First-principles data

## CuAu-ordered GaAlAs2 (P-4m2), Na on Al's site, an ordered alloy
DD-RSH-CAM results
remark: this charge state isn't settled
distance between Na and its nearest neighbor As in the +1 charge state: 2.71 angstrom
off-centre displacement of the Na atom at charge +1: 0.39 angstrom
distance between Na and its nearest neighbor As in the 0 charge state: 2.68 angstrom
off-centre displacement of the Na atom at charge 0: 0.30 angstrom
distance between Na and its nearest neighbor As in the -1 charge state: 2.64 angstrom
off-centre displacement of the Na atom at charge -1: 0.30 angstrom

## ZB indium(III) arsenide, indium-site sodium (Na_In)
HSE06 hybrid DFT results
remark: this charge state isn't settled
distance between Na and its nearest neighbor As in the 0 charge state: 2.79 angstrom
off-centre displacement of the Na atom at charge 0: 0.65 angstrom
distance between Na and its nearest neighbor As in the -1 charge state: 2.69 angstrom
off-centre displacement of the Na atom at charge -1: 0.54 angstrom